Compound & Symmetry & Case & Functional & Remark & Surface energy γ [J/m²] \\
\hline
rhombohedral W$_5$Mo$_3$ & R32, no. 155 & (10-10) facet, 10.2 Å thick & vdW-DF2 & doubtful: it includes the strain energy of another functional's geometry & 2.77 \\
rhombohedral Pd$_2$AuBi$_4$ & R-3m, no. 166 & (10-11) facet, 11.8 Å thick & r2SCAN+SOC & doubtful: it includes the strain energy of another functional's geometry & 0.42 \\
tetragonal Sc$_5$IrPt$_4$ & P4/mmm, no. 123 & (101) facet, 12.8 Å thick & DFT-PBEsol & - & 2.02 \\
Mg3Bi2 & R-3c & (0001) surface, 11.5 Å film & LAK & doubtful: it includes the strain energy of another functional's geometry & 0.31 \\
monoclinic Mn$_2$Ag$_2$AsS$_6$ & C2/m, no. 12 & (110) facet, 5.1 Å thick & DFT (LDA) & not the ground state; doubtful: it includes the strain energy of another functional's geometry & 0.71 \\
rhombohedral NiGeO$_3$ & R-3, no. 148 & (0001) facet, 9.1 Å thick & r2SCAN+rVV10 & - & 1.25 \\
orthorhombic RbSr$_2$TaO$_5$ & Immm, no. 71 & (010) facet, 6.2 Å thick & DFT-HSE06 & - & 0.86 \\
tetragonal CaNiCN & P4/nmm, no. 129 & (100) facet, 6.8 Å thick & DFT (LDA) & doubtful: it includes the strain energy of another functional's geometry & 1.73 \\
CsCdTlCl6 & P312 & (11-20) surface, 10.2 Å film & MACE-MPA-0 (machine-learned potential) & - & 0.09 \\
ZrSnS4 & Imma & (110) surface, 10.3 Å film & rSCAN & doubtful: it includes the strain energy of another functional's geometry & 0.39 \\
monoclinic BiNbO$_4$ & C2/c, no. 15 & (010) facet, 11.2 Å thick & HISS+SOC & doubtful: it includes the strain energy of another functional's geometry & 0.83 \\
cubic Mg$_6$Si$_2$N & Fm-3m, no. 225 & (111) facet, 9.8 Å thick & PET-OMat-S (machine-learned potential) & - & 0.67 \\
tetragonal Hf$_4$ZrFe$_5$ & P4/mmm, no. 123 & (110) facet, 8.8 Å thick & DFT-r2SCAN & doubtful: it includes the strain energy of another functional's geometry & 2.24 \\
rhombohedral BaPb$_3$ & R-3m, no. 166 & (0001) facet, 5.7 Å thick & DFT-r2SCAN & - & 0.34 \\
ScInMnSe3 & Cmcm & (110) surface, 7.4 Å film & DFT-PBEsol & not the ground state & 0.51 \\
orthorhombic InAl$_2$AsSb$_2$ & Imm2, no. 44 & (010) facet, 6.5 Å thick & WC & - & 0.68 \\
rhombohedral NiCuF$_6$ & R-3, no. 148 & (11-20) facet, 12.2 Å thick & DFT-r2SCAN & doubtful: the cells may be in different spin or electronic states, so their differences needn't come from the stated change & 0.82 \\
BaCeN2 & P63/mmc & (11-20) surface, 7.3 Å film & DFT-HSE06 & - & 0.62 \\
rhombohedral CdCN$_2$ & R-3m, no. 166 & (10-10) facet, 4.1 Å thick & r2SCAN+D3(BJ) & - & 1.16 \\
Bi2CuO4 & I4/mmm & (100) surface, 3.9 Å film & DFT-PBEsol & - & 0.69 \\
tetragonal MnFe$_2$Ni$_2$ & P4/mmm, no. 123 & (110) facet, 5.2 Å thick & MEAM (force field) & - & 2.01 \\
tetragonal Zr$_2$NbAu & P4/mmm, no. 123 & (110) facet, 9.7 Å thick & SCAN+rVV10 & doubtful: it includes the strain energy of another functional's geometry & 1.96 \\
orthorhombic HgZn$_4$S$_3$Se$_2$ & Imm2, no. 44 & (100) facet, 7.9 Å thick & DFT-HSE06 & - & 0.35 \\
Ta3Mo4 & R-3m & (0001) surface, 13.0 Å film & HISS & doubtful: it includes the strain energy of another functional's geometry & 4.11 \\
CaAg2ZnF8 & C2/m & (010) surface, 10.3 Å film & r2SCAN+D3(BJ) & - & 0.47 \\
hexagonal MgHf$_4$InN$_2$ & P-6m2, no. 187 & (11-20) facet, 6.4 Å thick & DFT-PBEsol & - & 1.93 \\
rhombohedral Mn$_3$Sn$_2$ & R-3m, no. 166 & (10-11) facet, 4.5 Å thick & PBEsol+SOC & not the ground state; doubtful & 1.47 \\
monoclinic MgCu$_2$SiSSe$_3$ & Cm, no. 8 & (010) facet, 4.0 Å thick & DFT-r2SCAN & - & 0.49 \\
Cl$_{6}$GeRbSc & P312 & (11$\bar{2}$0) facet, thickness t = 10.0 Å & PET-OMat-S+D3(BJ) (machine-learned potential) & - & 0.24 \\
hexagonal Sc$_3$Zr & P6$_3$/mmc, no. 194 & (0001) facet, 10.1 Å thick & DFT-r2SCAN & - & 1.45 \\
monoclinic Ta$_4$W$_3$Mo$_4$ & C2/m, no. 12 & (100) facet, 14.3 Å thick & DFT (LDA) & doubtful: it includes the strain energy of another functional's geometry & 3.72 \\
tetragonal HfS & I4$_1$md, no. 109 & (110) facet, 17.9 Å thick & DFT (LDA) & doubtful: it includes the strain energy of another functional's geometry & 2.12 \\